## Ta$_2$NbAl [P4/mmm, #123]
r²SCAN results
resistivity times mean free path along worst axis: 16.7 ×10⁻¹⁶ Ω m²

## Ca$_5$CuIn$_4$ [P4/mmm, #123]
r²SCAN results
resistivity times mean free path along worst axis: 16.3 ×10⁻¹⁶ Ω m²